Simulation summary

We ran r²SCAN on a substitutional sulfur impurity (SSi) in diamond cubic elemental silicon [Fd-3m, No. 227] (zero net charge) (remark: rough, as its electronic state depends on the k-points; sensitive to a small gap between the defect's levels) and found that its smallest eigenvalue of the on-site force-constant matrix of S is 4.0 eV/Å², its on-site IFC of S (intermediate axis) is 4.0 eV/Å² and its on-site force constant of S along the stiffest direction is 6.5 eV/Å².